Simulation summary

[rev-vdW-DF2 on r²SCAN+rVV10 geometries] Si27C18O45H54 model of porous organosilicate glass (SiCOH) with two methyls for every three silicon atoms, reaction Si-CH3 + HF → Si-F + CH4 of one molecule with one Si-CH3 bond, at one 1.83 Å bond picked as typical, with the attacked Si bonded to 3 O and 1 C, and the leaving C to 3 H and 1 Si at angles of 110°, 110° and 112° to the bond (remark: not checked against measurements; the glass is a bond-switching model): energy of the molecule beside the bond before it reacts (relative to the free gas and the empty glass) = -0.41 eV
[r²SCAN+rVV10] amorphous Si36N22C28H54 (SiCN:H, [H] = 39 at.%), reaction Si-N + H2S → Si-SH + H-N of one molecule with one Si-N bond, at one 1.73 Å bond picked as typical, with the attacked Si bonded to 2 N and 2 C, and the leaving N to 1 H and 2 Si at angles of 121° and 123° to the bond (remark: not checked against measurements; the glass is a bond-switching model): energy of the molecule beside the bond before it reacts (relative to the free gas and the empty glass) = -0.33 eV
[PBE0-D3(BJ) on r²SCAN+rVV10 geometries] Si-rich a-SiN:H with 13 at.% H (Si52N56H16 model), reaction Si-N + HF → Si-F + H-N of one molecule with one Si-N bond, at one 1.78 Å bond picked for a low transition state, with the attacked Si bonded to 3 N and 1 Si, and the leaving N to 3 Si at angles of 103° and 113° to the bond (remark: not checked against measurements; the glass is a bond-switching model): energy of the molecule beside the bond before it reacts (relative to the free gas and the empty glass) = -0.47 eV
[r²SCAN+rVV10] a-SiC:H (42 at.% H, Si40C44H60), reaction Si-H + H2 → Si-H + H2 of one molecule with one Si-H bond, at one 1.47 Å bond picked for a low transition state, with the attacked Si bonded to 1 H and 3 C, and the leaving H to 1 Si (remark: not checked against measurements; the glass is a bond-switching model): energy of the molecule beside the bond before it reacts (relative to the free gas and the empty glass) = 0.00 eV
[PBE0-D3(BJ) on r²SCAN+rVV10 geometries] amorphous Si46N32C26H28 (SiCN:H, [H] = 21 at.%), reaction Si-H + HF → Si-F + H2 of one molecule with one Si-H bond, at one 1.49 Å bond picked for a low transition state, with the attacked Si bonded to 1 H, 1 N and 2 C, and the leaving H to 1 Si (remark: not checked against measurements; the glass is a bond-switching model; other bonds change too; this glass's gap and easiest reactions may be those of defects): energy of the molecule beside the bond before it reacts (relative to the free gas and the empty glass) = -0.37 eV
[rev-vdW-DF2 on r²SCAN+rVV10 geometries] B/P co-doped amorphous silica (3 B and 2 P per 14 Si, Si28B6P4O75 supercell), reaction B-O + NH3 → B-NH2 + H-O of one molecule with one B-O bond, at one 1.36 Å bond picked for a low product, with the attacked B bonded to 3 O, and the leaving O to 1 B and 1 Si at an angle of 149° to the bond (remark: not checked against measurements; the glass is a bond-switching model): energy of the molecule beside the bond before it reacts (relative to the free gas and the empty glass) = -0.93 eV
[PBE0-D3(BJ) on r²SCAN+rVV10 geometries] Si40O40N18C10H14 model of amorphous SiOCN with 11 at.% hydrogen, reaction Si-O + H2O → Si-OH + H-O of one molecule with one Si-O bond, at one 1.63 Å bond picked as typical, with the attacked Si bonded to 2 O, 1 N and 1 C, and the leaving O to 2 Si at an angle of 126° to the bond (remark: not checked against measurements; the glass is a bond-switching model): energy of the molecule beside the bond before it reacts (relative to the free gas and the empty glass) = -0.74 eV
[rev-vdW-DF2 on r²SCAN+rVV10 geometries] Zr2Al2O7 with an amorphous structure, reaction Al-O + NH3 → Al-NH2 + H-O of one molecule with one Al-O bond, at one 1.78 Å bond picked as typical, with the attacked Al bonded to 5 O, and the leaving O to 2 Al and 1 Zr at angles of 95° and 136° to the bond (remark: not checked against measurements; a learned potential made the glass; other bonds change too; the search is unsure in glasses with a metal; includes a lasting rearrangement of the glass): energy of the molecule beside the bond before it reacts (relative to the free gas and the empty glass) = 2.08 eV
[r²SCAN on r²SCAN+rVV10 geometries] borosilicate glass with four B to 15 Si (modelled as Si30B8O72), reaction B-O + H2O → B-OH + H-O of one molecule with one B-O bond, at one 1.37 Å bond picked as typical, with the attacked B bonded to 3 O, and the leaving O to 1 B and 1 Si at an angle of 130° to the bond (remark: not checked against measurements; the glass is a bond-switching model; other bonds change too): energy of the molecule beside the bond before it reacts (relative to the free gas and the empty glass) = -0.38 eV
[rev-vdW-DF2 on r²SCAN+rVV10 geometries] GeS2 with an amorphous structure, reaction Ge-S + HF → Ge-F + H-S of one molecule with one Ge-S bond, at one 2.23 Å bond picked as typical, with the attacked Ge bonded to 4 S, and the leaving S to 2 Ge at an angle of 109° to the bond (remark: not checked against measurements; a learned potential made the glass): energy of the molecule beside the bond before it reacts (relative to the free gas and the empty glass) = 0.02 eV
[rev-vdW-DF2 on r²SCAN+rVV10 geometries] amorphous Si36F8O68 representing fluorosilicate glass (SiOF) with 7 at.% F, reaction Si-F + H2 → Si-H + HF of one molecule with one Si-F bond, at one 1.58 Å bond picked for a low product, with the attacked Si bonded to 1 F and 3 O, and the leaving F to 1 Si (remark: not checked against measurements; the glass is a bond-switching model): energy of the molecule beside the bond before it reacts (relative to the free gas and the empty glass) = 0.11 eV
[PBE0-D3(BJ) on r²SCAN+rVV10 geometries] Si28B24N54C8H10 model of amorphous SiBCN with 8 at.% hydrogen, reaction Si-C + H2 → Si-H + H-C of one molecule with one Si-C bond, at one 1.96 Å bond picked as typical, with the attacked Si bonded to 3 N and 1 C, and the leaving C to 1 B and 3 Si at angles of 80°, 108° and 134° to the bond (remark: not checked against measurements; the glass is a bond-switching model; this glass's gap and easiest reactions may be those of defects): energy of the molecule beside the bond before it reacts (relative to the free gas and the empty glass) = 2.40 eV
[PBE0-D3(BJ) on r²SCAN+rVV10 geometries] Si3N4 with an amorphous structure, reaction Si-N + H2S → Si-SH + H-N of one molecule with one Si-N bond, at one 1.74 Å bond picked as typical, with the attacked Si bonded to 4 N, and the leaving N to 3 Si at angles of 109° and 130° to the bond (remark: not checked against measurements; a learned potential made the glass; other bonds change too): energy of the molecule beside the bond before it reacts (relative to the free gas and the empty glass) = 3.06 eV
[rev-vdW-DF2 on r²SCAN+rVV10 geometries] amorphous Si-O-C network in which 9% of the atoms are C and none are H (model stoichiometry Si42C10O64), reaction Si-C + NH3 → Si-NH2 + H-C of one molecule with one Si-C bond, at one 1.96 Å bond picked for a low product, with the attacked Si bonded to 3 O and 1 C, and the leaving C to 4 Si at angles of 105°, 106° and 127° to the bond (remark: not checked against measurements; the glass is a bond-switching model; other bonds change too): energy of the molecule beside the bond before it reacts (relative to the free gas and the empty glass) = -0.50 eV
[rev-vdW-DF2 on r²SCAN+rVV10 geometries] organosilicate glass (SiCOH) with 25% of the bridging O atoms replaced by CH2 (Si32C16O48H32 supercell), reaction Si-O + HF → Si-F + H-O of one molecule with one Si-O bond, at one 1.62 Å bond picked as typical, with the attacked Si bonded to 4 O, and the leaving O to 2 Si at an angle of 144° to the bond (remark: not checked against measurements; the glass is a bond-switching model): energy of the molecule beside the bond before it reacts (relative to the free gas and the empty glass) = -0.47 eV
[PBE0-D3(BJ) on r²SCAN+rVV10 geometries] amorphous Si36O75H6 cell representing SiO2 with one OH per six silicon atoms, reaction Si-OH + NH3 → Si-NH2 + H2O of one molecule with one Si-OH bond, at one 1.61 Å bond picked as typical, with the attacked Si bonded to 4 O, and the leaving O to 1 H and 1 Si at an angle of 119° to the bond (remark: not checked against measurements; the glass is a bond-switching model): energy of the molecule beside the bond before it reacts (relative to the free gas and the empty glass) = -0.41 eV
[rev-vdW-DF2 on r²SCAN+rVV10 geometries] HfSiO4 with an amorphous structure, reaction Hf-O + NH3 → Hf-NH2 + H-O of one molecule with one Hf-O bond, at one 1.93 Å bond picked for a low transition state, with the attacked Hf bonded to 6 O, and the leaving O to 2 Hf at an angle of 144° to the bond (remark: not checked against measurements; a learned potential made the glass; other bonds change too; the search is unsure in glasses with a metal): energy of the molecule beside the bond before it reacts (relative to the free gas and the empty glass) = -0.60 eV
[rev-vdW-DF2 on r²SCAN+rVV10 geometries] amorphous phosphosilicate with a 1:8 phosphorus-to-silicon atom ratio (represented by Si32P4O74), reaction Si-O + HBr → Si-Br + H-O of one molecule with one Si-O bond, at one 1.62 Å bond picked as typical, with the attacked Si bonded to 4 O, and the leaving O to 2 Si at an angle of 148° to the bond (remark: not checked against measurements; the glass is a bond-switching model): energy of the molecule beside the bond before it reacts (relative to the free gas and the empty glass) = 1.00 eV
[PBE0-D3(BJ) on r²SCAN+rVV10 geometries] InGaZnO4 with an amorphous structure, reaction In-O + H2O → In-OH + H-O of one molecule with one In-O bond, at one 2.19 Å bond picked as typical, with the attacked In bonded to 6 O, and the leaving O to 4 In at angles of 108°, 112° and 139° to the bond (remark: not checked against measurements; a learned potential made the glass; other bonds change too; the search is unsure in glasses with a metal): energy of the molecule beside the bond before it reacts (relative to the free gas and the empty glass) = 0.27 eV
[rev-vdW-DF2 on r²SCAN+rVV10 geometries] Y2Si2O7 with an amorphous structure, reaction Y-O + H2O → Y-OH + H-O of one molecule with one Y-O bond, at one 2.19 Å bond picked as typical, with the attacked Y bonded to 7 O, and the leaving O to 1 Si and 2 Y at angles of 108° and 141° to the bond (remark: not checked against measurements; a learned potential made the glass; other bonds change too; the search is unsure in glasses with a metal): energy of the molecule beside the bond before it reacts (relative to the free gas and the empty glass) = 0.54 eV
[r²SCAN on r²SCAN+rVV10 geometries] amorphous SiO2, reaction Si-O + CH3OH → Si-OCH3 + H-O of one molecule with one Si-O bond, at one 1.62 Å bond picked as typical, with the attacked Si bonded to 4 O, and the leaving O to 2 Si at an angle of 142° to the bond (remark: not checked against measurements; a learned potential made the glass): energy of the molecule beside the bond before it reacts (relative to the free gas and the empty glass) = -0.20 eV
[PBE0-D3(BJ) on r²SCAN+rVV10 geometries] amorphous carbon-doped silicon oxide (SiCOH) with a methyl/Si molar ratio of one third (represented by Si30C10O55H30), reaction Si-CH3 + HCl → Si-Cl + CH4 of one molecule with one Si-CH3 bond, at one 1.84 Å bond picked as typical, with the attacked Si bonded to 3 O and 1 C, and the leaving C to 3 H and 1 Si at angles of 107°, 113° and 114° to the bond (remark: not checked against measurements; the glass is a bond-switching model): energy of the molecule beside the bond before it reacts (relative to the free gas and the empty glass) = -0.41 eV
[PBE0-D3(BJ) on r²SCAN+rVV10 geometries] amorphous Al3O3N, reaction Al-N + H2O → Al-OH + H-N of one molecule with one Al-N bond, at one 1.87 Å bond picked for a low transition state, with the attacked Al bonded to 3 O and 1 N, and the leaving N to 4 Al at angles of 87°, 116° and 129° to the bond (remark: not checked against measurements; a learned potential made the glass; other bonds change too; the search is unsure in glasses with a metal): energy of the molecule beside the bond before it reacts (relative to the free gas and the empty glass) = -0.14 eV
[r²SCAN+rVV10] amorphous Si2N2O, reaction Si-O + HCl → Si-Cl + H-O of one molecule with one Si-O bond, at one 1.63 Å bond picked for a low transition state, with the attacked Si bonded to 3 O and 1 N, and the leaving O to 2 Si at an angle of 122° to the bond (remark: not checked against measurements; a learned potential made the glass): energy of the molecule beside the bond before it reacts (relative to the free gas and the empty glass) = -0.06 eV